First-principles data

formula	case	theory	remark	quadrupole coupling C_Q of ¹⁷O [MHz]
InGaZnO<sub>4</sub> (amorphous)	O atom (bonded to 2 In and 1 Ga; to 2 In, 1 Ga and 1 Zn without the defect; 3.46 Å from the defect) at interstitial H (charge -1; as a hydroxyl; nearest metals Zn at 2.3 Å, Ga at 2.3 Å, In at 2.6 Å, Ga at 2.7 Å and Ga at 3.2 Å)	HSE06 on r2SCAN geometries	such values missed their lab check; a learned potential made the glass; it may ionize in a larger cell; metals trap two of the electrons, and in HSE06 such forms are almost never as stable as charge +1; includes a lasting rearrangement of the glass	4.75